First-principles data

r2SCAN gives neutral interstitial hydrogen in nickel monoboride (NiB) in C2/c (32-atom cell, B-rich) a formation energy E_f of 1.32 eV.

HSE06 predicts that the (110) surface plane of PdNiZnIn in F4̄3m (8.7 Å film) has a density of states within about 0.2 eV of the Fermi energy of 0.373 states/eV per atom.

HSE06+SOC gives NaCaClBr2 in Cmcm a theoretical widest gap in the density of states around E_F of 5.393 eV and a theoretical occupied-unoccupied gap of 5.393 eV.

r2SCAN gives neutral palladium on the nickel site (site 2 of 2) in PdNi₃B₂ in Fmm2 (36-atom cell, from the pure elements) a formation energy E_f of 0.68 eV.

HSE06 predicts that a neutral vacant barium site in Ba₂RuN₂ in I4/mmm (25-atom cell) has a theoretical widest gap in the density of states around E_F of 1.233 eV and a theoretical occupied-unoccupied gap of 0.020 eV.

PBEsol+SOC gives MnAlSi in Pnma a theoretical smallest direct gap of 0.737 eV.

HSE06 gives a boron atom occupying a silicon lattice site (site 4 of 5) in Ge₂Si₅C in Cm (1 in 30) a substitutional energy of 1.97 eV.

r2SCAN gives Ta₅NbW₆ in Immm an E_form of -0.09 eV/atom.

MS0 predicts that neutral titanium on the zirconium site in ZrTiCSe in P6₃mc (32-atom cell) has a density of states within about 0.4 eV of the Fermi energy of 0.284 states/eV per atom.

PBEsol gives TiAlV2C4 in P-1 a density of states within about 0.4 eV of the Fermi energy of 0.327 states/eV per atom.

rev-vdW-DF2 predicts that a neutral vacant niobium site (site 2 of 2) in Nb₂WMoSe₈ in P3m1 (36-atom cell, from the pure elements) (remark: doubtful: it includes the strain energy of another functional's geometry) has a formation energy E_f of 4.45 eV.

LDA gives Hf₂Zr₄Si₃ in Amm2 an average volume per atom of 18.6 A^3/atom.

r2SCAN predicts that an antimony atom occupying a titanium lattice site in Cs₂Ag₂TiS₄ in P4₂/mcm (1 in 4) has a substitutional energy of 5.47 eV.

PET-OMat-S (machine-learned potential) gives a neutral vacant calcium site in CaPb₃ in Pm3̄m (32-atom cell, Ca-rich) a formation energy E_f of 1.60 eV.

mBEEF predicts that a gold atom occupying a silver lattice site (site 3 of 7) in Ag₇Al₃ in Pm (1 in 28) (remark: doubtful: it includes the strain energy of another functional's geometry) has a substitutional energy of -0.38 eV.

HISS predicts that the (110) surface plane of Co₃Pt₄Cu in P4/mmm (5.7 Å film) (remark: doubtful: the cells may be in different spin or electronic states, so their differences needn't come from the stated change) has a density of states within about 0.2 eV of the Fermi energy of 0.351 states/eV per atom, a spin polarization around the Fermi energy of -35.59 % and a maximum spin magnetic moment on a single atom of 2.642 μ_B.